Calculated properties

According to DFT-r2SCAN, the (100) surface of CaGe2O5 (space group Pbam) has a surface energy per unit area of 1.18 J m⁻².

At the DFT-r2SCAN level, CsNb2O4 (space group #25) (remark: the magnetic order is undecided) shows a maximum on-site magnetic moment of 0.09 Bohr magnetons, a net magnetization of 0.03 T and a modulus of the electron spin polarization P(EF) of 36 %.

According to DFT-r2SCAN, BeCNRe (space group #186) has a shear modulus of elasticity of 194 GPa and a modulus of elasticity of 479 GPa.

According to DFT-r2SCAN, Al2NOTi4 (space group #164) has a calculated density of 4.41 g/cm^3, an energy above the convex hull of competing phases of 38 meV/atom, an E_coh of 5.63 eV per atom and a DOS at the Fermi level of 0.61 per eV per atom.

According to DFT-HSE06, GeS2 (space group I-42d) has a calculated smallest direct gap of 4.09 eV, a calculated band-gap energy (incl. SOC) of 4.08 eV, a calculated density of 0.89 g/cm^3 and an energy above the convex hull of competing phases of 18 meV/atom. In the lab, GeS2 (orthorhombic, Fdd2) shows a density of 3.01 g/cm³ (298 K). In the lab, GeS2 (phase not stated) shows a band gap of 3.4 eV.

According to DFT-r2SCAN, Pd3Al4 (space group R-3m) has a calculated VBM–CBM gap of 0.00 eV.

At the DFT-r2SCAN level, the (001) surface of LaMgGe (space group P4/nmm) shows a work function φ of 2.68 eV.

At the r²SCAN+rVV10 level, Hg6In8PbTe20 (space group #82) shows a magnetic moment per atom of 0.00 μB/atom.

At the DFT-r2SCAN level, a dilute As dopant in CoNiSi2 (space group #31) shows a solution enthalpy ΔH_sol of arsenic of 0.27 eV, a heat of solution of arsenic at its solubility limit of 0.43 eV, a ΔV per As atom of 3.1 Å^3 and a solution enthalpy difference (at saturation minus from the element) of 0.17 eV.

At the DFT-r2SCAN level, a neutral selenium vacancy defect in Mo15Se19 (space group #176) (Se-rich chemical potentials) shows an E_form of 2.46 eV.

At the r²SCAN+rVV10 level, the (100) surface of YMgSiO4F (space group C2/c) shows a surface energy per unit area of 0.95 J m⁻².

According to DFT-r2SCAN, Nb6SeSn (space group #51) has a magnetic moment per atom of 0.00 μB/atom.

According to r²SCAN+rVV10, In4Se5S (space group Imm2) has a formation enthalpy of -0.68 eV per atom.

At the r²SCAN+rVV10 level, Cs2PtSTe2(100) surface (space group #1) shows an EA (semi-local DFT) of 2.02 eV and a VBM depth below vacuum (semi-local functional) of 3.29 eV.

According to DFT-r2SCAN, RhIr2 (space group P63/mmc) has a magnetic moment per atom of 0.00 μB/atom.

According to r²SCAN+rVV10, O19Sc20 (space group #87) has a calculated density of 4.57 g/cm^3, an energy above the convex hull of competing phases of 66 meV/atom, an E_coh of 6.67 eV per atom and a DOS at the Fermi level of 0.40 per eV per atom.

At the r²SCAN+rVV10 level, Ba11Bi4Te5(10-1) surface (space group #9) shows a surface energy per unit area of 0.55 J m⁻².

At the DFT-r2SCAN level, LaCo2Al3 (space group P6/mmm) shows a calculated density of 5.47 g/cm^3, an energy above the convex hull of competing phases of 148 meV/atom, an E_coh of 4.39 eV per atom and a DOS at the Fermi level of 0.61 per eV per atom.

According to DFT-r2SCAN, neodymium dioxycarbonate (Nd2O2(CO3)) (space group #63) has a calculated density of 5.81 g/cm^3 and an energy above the convex hull of competing phases of -54 meV/atom. Measurements on Nd2O2(CO3) (P63/mmc) find a density of 5890 kg/m³.

At the DFT-r2SCAN level, B10Hf3Li2Mg2 (space group #156) shows a volume per atom of 11.0 Å^3/atom.

According to DFT-r2SCAN, HgPt4Te3 (space group #6) has a magnetic moment per atom of 0.00 μB/atom.

According to DFT-r2SCAN, CaPd2Zn4 (space group #136) has a magnetic moment per atom of 0.00 μB/atom.

At the DFT-r2SCAN level, Ge3Lu3Y2 (space group #193) shows a volume per atom of 23.9 Å^3/atom.

At the r²SCAN+rVV10 level, AgKSnTe2(001) surface (space group #62) shows a surface energy per unit area of 0.28 J m⁻².